Calculated properties

crystal & symmetry & system & functional & remark & result \\
\hline
cubic Heusler Mn₃Ga & - & under uniaxial strain of +4.5% in the [110] direction & GGA-PBEsol & - & cell volume per atom 11.8 Å³/atom \\
HgZn₆O₇ & C2/m & - & r²SCAN & doubtful: the gap is so narrow that the bands may be crossed or inverted & calculated minimum direct energy gap 0.317 eV \\
ilmenite-type MgSnO3 & R-3 & at 2.5 GPa & MACE-MPA-0 (machine-learned potential) & - & cell volume per atom 11.5 Å³/atom \\
Ta₃VC₄ & P2₁/m & - & RPBE & - & density of states N(E) averaged over approximately E_F ± 0.4 eV 0.381 states/eV per atom \\
In4P3As & Amm2 & - & GGA-PBE & - & a 4.253 Å; unit cell dimension b 8.509 Å; length of lattice vector c 12.04 Å; density 4.781 g/cm^3; mean nearest-neighbour distance 2.593 Å \\
Si₂TiO₆ & I4/mmm & - & GGA-PBEsol & - & enthalpy of formation -2.11 eV/atom \\
FeCoB2 & Pmn21 & - & MACE-MPA-0 (machine-learned potential) & - & Hill-averaged shear modulus G_H 156.3 GPa; Young's modulus (Voigt–Reuss–Hill average) 390.8 GPa \\
CdSnO₂ & I4mm & - & r²SCAN & - & cell volume per atom 18.0 Å³/atom \\
WCoGe & P-62m & - & BLYP & - & magnetic moment per atom 0.28 μB/atom \\
BaSrFeBiO₆ & F-43m & pressurized to 4 GPa & GGA-PBEsol & not the ground state & magnetic moment per atom 0.29 μB/atom \\
Si₂GeN₄ & P2₁/m & under uniaxial strain of +2% in the [010] direction, other dimensions fixed & HSE06@PBE & - & calculated band gap 4.91 eV \\
MgZnO2 & P4mm & -0.75% uniaxial strain along [001] & GGA-PBEsol & - & static relative permittivity 15.9 \\
ScIn₂N₃ & Cmc2₁ & under uniaxial strain of +0.5% in the [001] direction & r²SCAN & - & calculated band gap 1.89 eV \\
MoAl₅ & P6₃22 & under uniaxial strain of +2% in the [0001] direction & TPSS & - & density of states N(E) averaged over approximately E_F ± 0.4 eV 0.206 states/eV per atom; E(ε) − E(0) 4.896 meV/atom; uniaxial stress (tension positive) 5.090 GPa \\
InAlO₃ & P6₃/mmc & - & r2SCAN+rVV10 & - & conduction-band effective mass 0.29 m_0 \\
Sn2Ge3Si3 & P3m1 & - & PET-OMAD-S (machine-learned potential) & - & enthalpy of formation 0.09 eV/atom \\
VZr & Pm-3m & +2.4% uniaxial strain along [001] & GGA-PBEsol & - & magnetic moment per atom 0.00 μB/atom \\
LaScInBiO₆ & Pm & - & optB86b-vdW & - & calculated band gap 2.11 eV \\
Cd2SSe & R3m & -3% biaxial strain in the (0001) plane & SevenNet-l3i5+D3(BJ) (machine-learned potential) & - & cell volume per atom 26.1 Å³/atom \\
LiNa₂SbI₆ & P4/m & - & GGA-PBE & - & density 3.894 g/cm^3; mean nearest-neighbour distance 3.088 Å; a 8.253 Å; length of lattice vector c 5.859 Å; average Na-site bond length (4 nearest neighbors) 3.533 Å \\
CdI₂ & - & 2D sheet & WC & - & lowest ω_opt(Γ) (< 0 if imaginary) 56.41 cm^-1 \\
cristobalite-type BAsO₄ & - & - & rSCAN & - & calculated band gap 5.36 eV \\
GaBP₂ & R3m & - & PBE+D4 & - & calculated band gap 0.38 eV \\
Cd₂MnZnTe₄ & Cm & - & MACE-MPA-0 (machine-learned potential) & - & Hill-averaged shear modulus G_H 13.80 GPa; Young's modulus (Voigt–Reuss–Hill average) 36.90 GPa; Voigt-Reuss-Hill Poisson ratio ν_VRH 0.337; aggregate compressional wave velocity V_P 3.279 km/s; polycrystalline transverse sound velocity 1.627 km/s; Debye characteristic temperature from elastic data 167.7 K \\